DFT results

WC run on MnFePtNi in Pmmm, orthorhombic, ε_biax = +2.4% in the (010) plane finished: net magnetization = 1.75 Bohr magnetons per atom
r2SCAN run on Bi2RuScO6 in P4/mmm finished: net magnetization = 0.13 Bohr magnetons per atom
PBE run on Cu3Fe in Fm-3m, cubic, at the lattice parameters of Ni3Fe finished: net magnetization = 0.70 Bohr magnetons per atom
LDA run on ThCr2Si2-type BaCo2As2 finished: net magnetization = 0.00 Bohr magnetons per atom
r2SCAN run on CdCo4O5 in I-4m2 finished: net magnetization = 1.20 Bohr magnetons per atom
r2SCAN run on Li3CrNi4O8 in C2/m finished: net magnetization = 0.56 Bohr magnetons per atom
PBE run on FeCo in P-6m2, on the lattice of FePd finished: net magnetization = 2.26 Bohr magnetons per atom; vs lab value: unstrained FeCo (CuZn type, Pm-3m): saturation moment per atom 2.35 μB (0 K, ordered state)
PBE run on Sr2ZrVO6 in P4/mmm, tetragonal finished: net magnetization = 0.10 Bohr magnetons per atom
PBEsol run on Ba2Fe4P3Br3 in Amm2, orthorhombic, +1.5% uniaxial strain parallel to [100] finished: net magnetization = 0.88 Bohr magnetons per atom
LDA run on V2S3Se in P-3m1, trigonal finished: net magnetization = 0.19 Bohr magnetons per atom
revTPSS run on RhCu in Pmma, +2.4% uniaxial strain along [010] finished: net magnetization = 0.44 Bohr magnetons per atom
RPBE run on TiCoCu2 in Pmmm, orthorhombic finished: net magnetization = 0.11 Bohr magnetons per atom
PBE run on ScCrSi3 in Cmmm, orthorhombic finished: net magnetization = 0.21 Bohr magnetons per atom
revPBE run on TiTaO4 in I-4m2, tetragonal finished: net magnetization = 0.13 Bohr magnetons per atom
r2SCAN run on TiReSe4 in P-6m2, hexagonal finished: net magnetization = 0.14 Bohr magnetons per atom
PBEsol run on VCr5Co4 in P4/mmm finished: net magnetization = 1.08 Bohr magnetons per atom
PBE run on MnZnSb2O7 in C2, +0.8% uniaxial strain along [010] finished: net magnetization = 0.45 Bohr magnetons per atom
LDA run on bcc Fe finished: net magnetization = 1.95 Bohr magnetons per atom; vs lab value: saturation moment per atom 2.22 μB (ground state)
PBE run on Y3Ni2Si3 in Cmcm, orthorhombic finished: net magnetization = 0.00 Bohr magnetons per atom
PBEsol run on LiMnVF6 in P42nm, tetragonal, ε_biax = -0.75% in the (110) plane finished: net magnetization = 0.78 Bohr magnetons per atom
WC run on MnRh2Lu in Fm-3m, cubic finished: net magnetization = 1.10 Bohr magnetons per atom
r2SCAN run on FePdCo2 in I4/mmm, tetragonal, ε_biax = +1.2% in the (001) plane finished: net magnetization = 1.77 Bohr magnetons per atom
r2SCAN run on Fe3GeO5 in Pmn21 finished: net magnetization = 0.00 Bohr magnetons per atom
PBE run on NiO, nanosheet finished: net magnetization = 0.61 Bohr magnetons per atom
r2SCAN run on Mn3Co9O16 in P-4m2, tetragonal finished: net magnetization = 0.07 Bohr magnetons per atom
BLYP run on FeCo3PtNi3 in P4mm, tetragonal, -1% uniaxial strain parallel to [001] finished: net magnetization = 1.26 Bohr magnetons per atom
PBE run on LaMnZn2 in P4/mmm, tetragonal, -3% uniaxial strain parallel to [100] finished: net magnetization = 0.79 Bohr magnetons per atom
r2SCAN run on WVO4 in P2/m, monoclinic finished: net magnetization = 0.00 Bohr magnetons per atom
r2SCAN run on TiVMn2B2 in Fmm2, +3% shear strain between [010] and [100] finished: net magnetization = 0.48 Bohr magnetons per atom
LDA run on VReS3Se in P3m1, trigonal, at the lattice parameters of SnReS3Se finished: net magnetization = 0.08 Bohr magnetons per atom
PBEsol run on Sr2FeNbO6 in P4/mmm, tetragonal finished: net magnetization = 0.38 Bohr magnetons per atom
PBEsol run on VNbO4 in P-4m2, tetragonal, pressure: 4 GPa finished: net magnetization = 0.33 Bohr magnetons per atom